Computed values

tetragonal ScNbMoGa (No. 99) by HSE06 → average volume per atom 17.6 Å^3/atom
hexagonal LaIrNi (No. 187) by GAM → lowest zone-centre optic mode frequency (negative when imaginary) 90.79 1/cm
trigonal HfSiCSn (No. 156) by MACE-MPA-0 (machine-learned potential) (remark: without LO-TO splitting) → highest Γ-point phonon frequency 714 1/cm
tetragonal Li6S2Se (No. 139) by PET-OMAD-S+D3(BJ) (machine-learned potential) → B0 44 GPa
monoclinic Ta2AlC (No. 8) by r2SCAN → DOS within ~0.4 eV of EF 0.287 states/eV per atom, highest Gamma-point phonon wavenumber of the calculated cell 695.0 1/cm
monoclinic Li3AgBr3I (No. 8) by PBEsol (remark: doubtful) → harmonic average of the effective mass of holes over crystal directions 1.739 m₀
CsLuO2 (P63/mmc) by r2SCAN (remark: without LO-TO splitting) → highest Γ-point phonon frequency 484 1/cm
monoclinic SnTi2Se6 (No. 12) by rVV10 → Ti-site bond length averaged over the 6 nearest neighbours 2.607 Å